DFT results

At the MACE-MPA-0 (machine-learned potential) level, Fe3Ge (space group Fm-3m) (+2.4% uniaxial strain along [111]) shows a total energy per atom referenced to zero strain of 5.804 meV/atom and a uniaxial stress (+ tensile, − compressive) of 6.289 GPa.

According to DFT (LDA), MgSc2GeO6 (space group P-3m1) (-0.8% biaxial strain in the (0001) plane) has a total energy per atom referenced to zero strain of 0.933 meV/atom and an average in-plane stress (tensile positive) of -1.671 GPa.

According to DFT (r2SCAN), Ga₃AlPAs₃ (space group Pmm2) (biaxially strained by +3% in the (001) plane, cell otherwise fixed) has a total energy per atom referenced to zero strain of 20.53 meV/atom and an average in-plane stress (tensile positive) of 4.634 GPa.

At the DFT (r2SCAN) level, ordered ZnS₀.₆Te₀.₄ (space group C2) (uniaxially strained by +3% along [010], zero transverse strain) shows a total energy per atom referenced to zero strain of 5.648 meV/atom and a uniaxial stress (+ tensile, − compressive) of 2.605 GPa.

According to DFT (PBEsol), AlN (space group F-43m) (+3.38% shear strain between [110] and [001]) has a total energy per atom referenced to zero strain of 6.711 meV/atom and a tangential stress of 6.056 GPa.

At the r2SCAN+SOC level, Ag2SnGeBr6 (space group R3) (-1.5% uniaxial strain along [0001]) shows a total energy per atom referenced to zero strain of 0.225 meV/atom and a uniaxial stress (+ tensile, − compressive) of -0.145 GPa.

According to r2SCAN+D3(BJ)+SOC, Hg₂ZnSeTe₂ (space group Imm2) (uniaxial [100] strain of -3.6%) has a total energy per atom referenced to zero strain of 6.131 meV/atom and a uniaxial stress (+ tensile, − compressive) of -1.818 GPa.

According to PET-MAD-S 1.6 (machine-learned potential), zinc-blende ZnSe (space group F-43m) (biaxially strained by -2% in the (110) plane) has a total energy per atom referenced to zero strain of 6.971 meV/atom and an average in-plane stress (tensile positive) of -2.496 GPa.

At the GFN1-xTB (tight binding) level, In₄NAs₃ (space group R3m) (biaxially strained by -2.4% in the (0001) plane, cell otherwise fixed) shows a total energy per atom referenced to zero strain of 10.56 meV/atom and an average in-plane stress (tensile positive) of -2.958 GPa.

According to MACE-MPA-0+D3(BJ) (machine-learned potential), Ca2AsPS6 (space group R3) (+1% biaxial strain in the (0001) plane, other dimensions held) has a total energy per atom referenced to zero strain of 1.354 meV/atom and an average in-plane stress (tensile positive) of 0.913 GPa.

At the DFT (r2SCAN) level, GeSi3 (space group I-42d) (-3% uniaxial strain along [100]) shows a total energy per atom referenced to zero strain of 7.375 meV/atom and a uniaxial stress (+ tensile, − compressive) of -3.710 GPa.

According to DFT (r2SCAN), wurtzite BeO (biaxially strained by -1.5% in the (11-20) plane) has a total energy per atom referenced to zero strain of 5.338 meV/atom and an average in-plane stress (tensile positive) of -7.887 GPa.